| Formula | Case | Theory | Remark | Result |
|---|---|---|---|---|
| Fm-3m Pt(111) on Pnma Sn2S3(001) | - | r²SCAN+rVV10 | this method failed a lab check: work of separation | work of separation 1.35 J/m² |
| R-3m RbSmSe2(11-20) on P-1 In4Sn3O12(001) | - | r²SCAN+rVV10 | - | work of separation 1.42 J/m²; shortest distance across 2.23 Å; interface dipole -0.96 eV |
| film of tetragonal MgAs4(100) on cubic AlAs(110) | - | r²SCAN+rVV10 with HSE06 band edges | - | valence offset (film less substrate) 0.63 eV; conduction offset (film less substrate) 0.05 eV |
| Zn0.5Cd0.5S/ZnSe on ZnSe(001) | - | HSE06+SOC | - | electron barrier from the first layer into the second 0.379 eV; hole barrier from the first layer into the second -0.625 eV; calculated first layer's gap 2.570 eV; calculated second layer's gap 2.323 eV |
| ZrO2/GaSb interface | - | r²SCAN with hybrid band edges | a learned potential made the glass; this method failed its lab check | electron barrier 1.634 eV; hole barrier 3.298 eV |
| Pca21 HfO2(110) on P3121 GaAsO4(01-12) | - | r²SCAN+rVV10 with HSE06 band edges | - | valence offset (film less substrate) 1.66 eV; conduction offset (film less substrate) 2.39 eV |
| Sc2O3/Ge interface | - | r²SCAN with hybrid band edges | a learned potential made the glass; this method failed its lab check | electron barrier 2.438 eV; hole barrier 2.721 eV |
| In_Ge or In_Si at the SiO2/Si0.5Ge0.5(001) interface | 1.62×10¹⁴ per cm² | HSE06 | an idealized interface; this method failed its lab check | segregation energy (from the interior of Si0.5Ge0.5) -0.21 eV |
| perovskite YScO3(001) covered by orthorhombic Sb2S3(100) | - | r²SCAN+rVV10 | - | work of separation 0.69 J/m²; shortest distance across 2.12 Å; interface dipole 0.44 eV |
| CuZn(110)/rhombohedral oxyfluoride-structured YOF(0001) interface | - | r²SCAN+rVV10 | - | spacing 2.54 Å |
| monoclinic Nb2Se(100) contact on zircon-type TaBO4(110) | - | r²SCAN+rVV10 with HSE06 band edges | this method failed a lab check: a barrier's change between two metals on one substrate | electron barrier 0.77 eV; hole barrier 4.53 eV |
| largely disordered NbPb on a ZrO2 substrate, with 4.5 interfacial O atoms per nm² | - | r2SCAN | a learned potential made the glass | work function of the parted electrode 4.485 eV |